Simulation summary

formula, symmetry, theory, result
BaSr2In6O12, "P-6, hexagonal", r2SCAN meta-GGA, "r.m.s. amplitude of thermal vibration of O along the c-axis at T = 298 K 0.074 Å; u_rms,⊥c(O, 298 K) 0.085 Å"
Y2Si2O7, Pnma, r2SCAN meta-GGA, root mean square displacement (RMSD) of O along the crystallographic a axis at 298 K 0.085 Å; √⟨u_b²⟩ of O at 298 K 0.083 Å; r.m.s. amplitude of thermal vibration of O along the c-axis at T = 298 K 0.083 Å
Sr3MnAs3, "Pnma, orthorhombic", r²SCAN+rVV10, root mean square displacement (RMSD) of As along the crystallographic a axis at 298 K 0.111 Å; √⟨u_b²⟩ of As at 298 K 0.096 Å; r.m.s. amplitude of thermal vibration of As along the c-axis at T = 298 K 0.104 Å
LaPS, "Pnma, orthorhombic", r2SCAN meta-GGA, root mean square displacement (RMSD) of La along the crystallographic a axis at 298 K 0.087 Å; √⟨u_b²⟩ of La at 298 K 0.067 Å; r.m.s. amplitude of thermal vibration of La along the c-axis at T = 298 K 0.071 Å; root mean square displacement (RMSD) of P along the crystallographic a axis at 298 K 0.088 Å; √⟨u_b²⟩ of P at 298 K 0.090 Å; r.m.s. amplitude of thermal vibration of P along the c-axis at T = 298 K 0.097 Å
Ca2MnSbO6, P-1, r²SCAN+U, root mean square displacement (RMSD) of Ca along the crystallographic a axis at 298 K 0.081 Å; √⟨u_b²⟩ of Ca at 298 K 0.079 Å; r.m.s. amplitude of thermal vibration of Ca along the c-axis at T = 298 K 0.082 Å; root mean square displacement (RMSD) of Mn along the crystallographic a axis at 298 K 0.067 Å; √⟨u_b²⟩ of Mn at 298 K 0.067 Å; r.m.s. amplitude of thermal vibration of Mn along the c-axis at T = 298 K 0.054 Å
Cr3BO6, "Pnma, orthorhombic", r²SCAN+U, root mean square displacement (RMSD) of Cr along the crystallographic a axis at 298 K 0.052 Å; √⟨u_b²⟩ of Cr at 298 K 0.051 Å; r.m.s. amplitude of thermal vibration of Cr along the c-axis at T = 298 K 0.052 Å; root mean square displacement (RMSD) of B along the crystallographic a axis at 298 K 0.062 Å; √⟨u_b²⟩ of B at 298 K 0.061 Å; r.m.s. amplitude of thermal vibration of B along the c-axis at T = 298 K 0.054 Å
NiCN2, "P63/mmc, hexagonal", r2SCAN meta-GGA, "r.m.s. amplitude of thermal vibration of Ni along the c-axis at T = 298 K 0.068 Å; u_rms,⊥c(Ni, 298 K) 0.074 Å; r.m.s. amplitude of thermal vibration of C along the c-axis at T = 298 K 0.067 Å; u_rms,⊥c(C, 298 K) 0.080 Å; r.m.s. amplitude of thermal vibration of N along the c-axis at T = 298 K 0.069 Å; u_rms,⊥c(N, 298 K) 0.090 Å"
La2O2(CO3), C2/c, r2SCAN meta-GGA, root mean square displacement (RMSD) of La along the crystallographic a axis at 298 K 0.072 Å; √⟨u_b²⟩ of La at 298 K 0.072 Å; r.m.s. amplitude of thermal vibration of La along the c-axis at T = 298 K 0.066 Å; root mean square displacement (RMSD) of C along the crystallographic a axis at 298 K 0.090 Å; √⟨u_b²⟩ of C at 298 K 0.090 Å; r.m.s. amplitude of thermal vibration of C along the c-axis at T = 298 K 0.070 Å